Calculated properties

Formula & Case & Theory & Remark & Result \\
\hline
ferroelectric Pca2_1 Hf0.5Zr0.5O2(001) film sandwiched between O-terminated IrO2(100) electrodes under short-circuit conditions & 8 cation planes thick, ordered alloy, rutile IrO2 strained to fit the film, abrupt single-domain model, polarization counted from cubic fluorite, with 1/2 O added and 1/2 H added for each outermost cation at its top interface, polarized toward the top interface, planes counted from the interface that the polarization points away from & r²SCAN+rVV10 & not checked against measurements & average Bader charge of the cations in cation plane 1 2.66 e; average Bader charge of the cations in cation plane 2 2.67 e; average Bader charge of the cations in cation plane 3 2.67 e; average Bader charge of the cations in cation plane 4 2.67 e; average Bader charge of the cations in cation plane 5 2.67 e; average Bader charge of the cations in cation plane 6 2.67 e \\
α-cristobalite SiO2(101) with 4.9 single silanols per nm² & band of the O-H stretch of hydrogen-bonded OH bonded to Si (one mode per cell) at the reacting site after the step O-H* + Ir(EtCp)(cod) → O-Ir(cod)* + EtCpH (cod = 1,5-cyclooctadiene), 1.6 nm² cell & DFT (PBEsol) & such values missed their lab check in r2SCAN+rVV10; another conformer than in r2SCAN+rVV10; the product may have lower forms & ν̃_harm 3252 cm⁻¹ \\
reaction Ru(C6H6)(chd)* → Ru(cyclo[CH2CHCHCHCHCH])(C6H6)* + H* on Al-terminated RuAl(100) precovered with 6.2 CH3 per nm² & 1.61 nm² cell, chd: 1,3-cyclohexadiene & rev-vdW-DF2 & this method missed its lab check on clean surfaces' barriers; any barrier to entering the layer is left out & ETS − E(gas-phase reactant) 0.10 eV \\
the aqueous cleavage of the Si-O bond of Si(CH3)(OH)2-OSiH3 (a cluster model of a low-k organosilicate) by F⁻ & 4 further explicit waters, etchant at 1 mol/L, associative path & ωB97M-V/SMD//B3LYP-D4 & this method missed its lab check & free energy of the pre-reaction complex with respect to the isolated reactants at 25 °C 14.1 kJ/mol; ΔG of TS1 for Si-F bond formation at 25 °C with respect to the separate reactants 40.0 kJ/mol; relative Gibbs energy of the intermediate adduct (25 °C, separated reactants taken as zero) 39.1 kJ/mol; G_rel(TS2) at 25 °C (Si–O bond rupture, isolated reactants = 0) 61.0 kJ/mol; G_rel of the product complex (25 °C, reference: infinitely separated reactants) 30.4 kJ/mol \\